Simulation summary

Task: estimate the PBEsol result for HfO2: the (−111) surface of monoclinic HfO2 with 4 H added and 1 O removed, structure 9a81ba.
Answer: E_rel (start = 0) -2.18 eV

Q: What does PBEsol give for Si: silicon with 1 C, 2 O and 2 H added, structure 70e702?
A: The E_rel (start = 0) is -0.02 eV.

Task: estimate the r2SCAN result for α-quartz SiO2 with 1 extra O and 1 extra H (charge state +1, configuration 447210).
Answer: E_rel (start = 0) -0.27 eV

Task: estimate the r2SCAN result for TiN: the TiN(001) surface with 1 O, 1 Si, 2 Ti and 2 H added, and 1 N removed, structure f0c7b1.
Answer: E_rel (start = 0) -3.07 eV

Q: What does PBEsol give for Ru: the Ru(0001) surface with 1 O, 2 Ru and 1 H added, structure d25cec?
A: The E_rel (start = 0) is 0.60 eV.

Task: estimate the r2SCAN result for Al2O3: the α-Al2O3(0001) surface with 2 F, 2 O and 2 H added, structure c6c3c1.
Answer: E_rel (start = 0) -1.00 eV

Task: estimate the PBEsol result for MoS2: monolayer MoS2 with 1 C and 1 H added, and 3 S removed, structure 90d070.
Answer: E_rel (start = 0) 0.43 eV

Q: What does PBEsol give for GaN: GaN with 4 H added, structure f13098?
A: The E_rel (start = 0) is -3.60 eV.

Q: What does PBEsol give for SiC: 4H-SiC with 3 Cl and 1 Si added, in charge state +2, structure 4984c3?
A: The E_rel (start = 0) is 2.32 eV.